r2SCAN run on a C vacancy near the interface of SiO2 on 4H-SiC(11-20), 0.8 Å into the 4H-SiC from interface 2, at a site bonded to 1 O + 3 Si (remark: one site in one model; one charge is only metastable; the defect moves or rebonds away from this site; includes a wider rearrangement of the stack; the same calculation in HSE06 missed its lab check) finished: defect level (0/-2) above EV of 4H-SiC = 3.28 eV